{"compound": "HfNi2As2", "space_group": "P-3m1, no. 164", "system": "Co_Ni, 1 out of 12", "method": "DFT (r2SCAN)", "lattice parameter a [Å]": 3.929, "c lattice constant [Å]": 5.903, "mean distance between the dopant and its 4 nearest neighbours [Å]": 2.290, "volume change per atom [%]": -0.203}
{"compound": "stannite-type copper cadmium tin selenide", "system": "Ti_Cu, 1 out of 10", "method": "B1WC", "remark": "doubtful: the k-mesh, or the interpolation on it, may be too coarse", "net spin magnetic moment per cell [Bohr magnetons]": 1, "maximum local spin moment [Bohr magnetons]": 0.889}